Simulation summary

An arsenic-for-tin substitution in Ta3Sn in #223 (on 1 of 8 sublattice sites) was studied in r2SCAN, where its lattice constant a equals 5.274 Å, its mean distance from the doped site to its 12 nearest neighbours equals 2.888 Å and its change in volume per atom equals -1.082 %. CaAsP2 in #2 was studied in HSE06, where its lattice constant a equals 4.428 Å, its lattice constant b equals 6.617 Å, its lattice constant c equals 6.873 Å, its density equals 3.419 g/cm³, its mean distance to the nearest neighbour equals 2.401 Å and its mean distance from Ca to its 9 nearest neighbours equals 3.140 Å. An iridium-for-cobalt substitution (next to 12 Co) in Co7Ni in #225 (doped with 14.3% iridium) was studied in r2SCAN, where its lattice constant a equals 7.158 Å, its mean distance from the doped site to its 12 nearest neighbours equals 2.531 Å and its change in volume per atom equals 6.597 %. Cd2Hg2SeTeS2 in #8 was studied in r2SCAN, where its lattice constant a equals 7.498 Å, its lattice constant b equals 4.344 Å, its lattice constant c equals 14.21 Å, its density equals 6.433 g/cm³, its mean distance to the nearest neighbour equals 2.616 Å and its mean distance from Te to its 4 nearest neighbours equals 2.800 Å. MgLu2TiO6 in #148 was studied in HSE06, where its lattice constant a equals 5.439 Å, its lattice constant c equals 13.40 Å, its density equals 7.519 g/cm³, its mean distance to the nearest neighbour equals 2.005 Å and its shortest distance between two atoms equals 1.949 Å. Al substituting for Si in Cu5Si in Cm (1 in 6) was studied in r2SCAN, where its lattice constant a equals 9.299 Å, its lattice constant b equals 2.633 Å, its lattice constant c equals 5.945 Å, its mean distance from the doped site to its 12 nearest neighbours equals 2.550 Å and its change in volume per atom equals 0.390 %. RbNbAsO5Cl in #129 was studied in r2SCAN, where its lattice constant a equals 6.685 Å and its lattice constant c equals 7.774 Å. La8As3P3N in R-3m was studied in r2SCAN, where its lattice constant a equals 8.506 Å and its lattice constant c equals 21.02 Å. A (001) film of MnSi2 (about 15 Å thick) was studied in PBEsol, where its lattice constant a equals 3.072 Å, its mean distance to the nearest neighbour equals 2.420 Å and its height between the outermost atoms equals 13.61 Å. In experiments on Li2TiO3 (β, C2/c), the density is 3.412 g/cm³ (ceramic, biphasic sample, nominal 50 mol% Li2TiO3 in Li4SiO4, XRD Rietveld refinement). lithium metatitanate in #15 was studied in r2SCAN, where its lattice constant a equals 5.146 Å, its lattice constant b equals 8.572 Å, its lattice constant c equals 5.033 Å, its density equals 3.539 g/cm³, its mean distance to the nearest neighbour equals 1.983 Å and its β of the conventional cell equals 111.9 °. A gallium-for-zinc substitution in Mg2HgZnTe4 in #115 (on 1 of 4 sublattice sites) was studied in r2SCAN, where its lattice constant a equals 4.577 Å, its lattice constant c equals 12.71 Å, its mean distance from the doped site to its 4 nearest neighbours equals 2.792 Å and its change in volume per atom equals 1.084 %. Hf substituting for Y in cubic Laves phase YCo2 in Fd-3m (1 in 8) was studied in r2SCAN, where its lattice constant a equals 7.132 Å, its mean distance from the doped site to its 16 nearest neighbours equals 2.945 Å and its change in volume per atom equals -1.751 %. Within r2SCAN, Nb3Se5 in #1 is found to have a lattice constant a of 6.090 Å, a lattice constant b of 7.472 Å and a lattice constant c of 8.281 Å. A ruthenium-for-rhodium substitution in Fe7Rh in #229 (on 1 of 4 sublattice sites) was studied in PBEsol, where its lattice constant a equals 5.692 Å, its mean distance from the doped site to its 8 nearest neighbours equals 2.455 Å and its change in volume per atom equals -0.372 %. Within r2SCAN, an iron-for-copper substitution (next to 8 Cu and 4 Rh) in RhNiCu6 in #123 (on 1 of 24 sublattice sites) is found to have a lattice constant a of 3.582 Å, a lattice constant c of 7.285 Å, a mean distance from the doped site to its 12 nearest neighbours of 2.578 Å and a change in volume per atom of 0.320 %. Sc4Ga2O in #139 was studied in r2SCAN, where its lattice constant a equals 4.205 Å, its lattice constant c equals 14.63 Å, its density equals 4.306 g/cm³, its mean distance to the nearest neighbour equals 2.416 Å and its shortest distance between two atoms equals 2.102 Å. Experimentally, YB6 (Pm-3m) has a = 4.1 Å (cubic). yttrium hexaboride in #221 was studied in r2SCAN, where its lattice constant a equals 4.089 Å. Within r2SCAN+D3(BJ), an antimony-for-platinum substitution (next to 3 Pt and 3 Te) in Pt2Te3 in #166 (on 1 of 16 sublattice sites) is found to have a lattice constant a of 4.027 Å, a lattice constant c of 51.42 Å, a mean distance from the doped site to its 6 nearest neighbours of 2.814 Å and a change in volume per atom of 0.977 %. Pt2Sn3 in #167 was studied in r2SCAN, where its lattice constant a equals 6.838 Å, its lattice constant c equals 16.99 Å, its density equals 10.81 g/cm³, its mean distance to the nearest neighbour equals 2.649 Å and its shortest distance between two atoms equals 2.649 Å. An arsenic-for-antimony substitution in ZrPd2Sb in #194 (on 1 of 8 sublattice sites) was studied in r2SCAN, where its lattice constant a equals 4.428 Å, its lattice constant c equals 8.725 Å, its mean distance from the doped site to its 6 nearest neighbours equals 2.609 Å and its change in volume per atom equals -0.914 %. A cobalt-for-platinum substitution in PtAgCu2 in #166 (doped with 25% cobalt) was studied in r2SCAN, where its lattice constant a equals 2.717 Å, its lattice constant c equals 51.83 Å, its mean distance from the doped site to its 12 nearest neighbours equals 2.620 Å and its change in volume per atom equals -1.652 %. A tantalum-for-zirconium substitution in Sr2ZrPbO6 in #14 (on 1 of 4 sublattice sites) was studied in r2SCAN, where its lattice constant a equals 5.831 Å, its lattice constant b equals 5.929 Å, its lattice constant c equals 10.14 Å, its mean distance from the doped site to its 6 nearest neighbours equals 1.998 Å and its change in volume per atom equals 0.578 %. Zn3BN3 in #123 was studied in r2SCAN, where its lattice constant a equals 3.036 Å, its lattice constant c equals 7.905 Å, its density equals 5.674 g/cm³, its mean distance to the nearest neighbour equals 1.741 Å and its mean distance from Zn to its 4 nearest neighbours equals 2.165 Å. Sb2S2Te in #160 was studied in r2SCAN+D3(BJ), where its lattice constant a equals 4.019 Å, its lattice constant c equals 28.66 Å, its density equals 5.408 g/cm³, its mean distance to the nearest neighbour equals 2.823 Å and its mean spacing of the layers equals 9.552 Å. A film, in (100) orientation, of BaCoNiP2 (~8 Å thick) was studied in PBEsol, where its lattice constant a equals 3.790 Å, its lattice constant b equals 12.12 Å, its mean distance to the nearest neighbour equals 2.363 Å and its height between the outermost atoms equals 6.011 Å. Within r2SCAN, BaScAuS3 in Cmcm is found to have a lattice constant a of 3.989 Å, a lattice constant b of 13.65 Å and a lattice constant c of 10.09 Å. Within r2SCAN, a silicon-for-gallium substitution in In3GaN2As2 in #38 (on 1 of 4 sublattice sites) is found to have a lattice constant a of 4.010 Å, a lattice constant b of 7.735 Å, a lattice constant c of 10.61 Å, a mean distance from the doped site to its 2 nearest neighbours of 1.715 Å and a change in volume per atom of 2.448 %. Within r2SCAN, W substituting for Mo in Sn2Mo2S7Te in Cm (1 in 6) is found to have a lattice constant a of 12.90 Å, a lattice constant b of 6.991 Å, a lattice constant c of 7.542 Å, a mean distance from the doped site to its 7 nearest neighbours of 2.537 Å and a change in volume per atom of 0.264 %. FeSeS in P21/c was studied in HSE06, where its lattice constant a equals 5.778 Å, its lattice constant b equals 5.600 Å and its lattice constant c equals 5.774 Å. Within r2SCAN, Cu substituting for As in CdAs2 in I4122 (1 in 16) is found to have a lattice constant a of 8.073 Å, a lattice constant c of 4.659 Å, a mean distance from the doped site to its 4 nearest neighbours of 2.572 Å and a change in volume per atom of -0.528 %. Hg substituting for Ag in AgNCO in P21/m (1 in 8) was studied in r2SCAN+D3(BJ), where its lattice constant a equals 3.263 Å, its lattice constant b equals 6.332 Å, its lattice constant c equals 5.607 Å, its mean distance from the doped site to its 2 nearest neighbours equals 2.496 Å and its change in volume per atom equals 2.011 %. Within r2SCAN, HfCoSi in Pnma is found to have a lattice constant a of 6.364 Å, a lattice constant b of 3.811 Å, a lattice constant c of 7.032 Å, a density of 10.34 g/cm³, a mean distance to the nearest neighbour of 2.445 Å and a shortest distance between two atoms of 2.314 Å.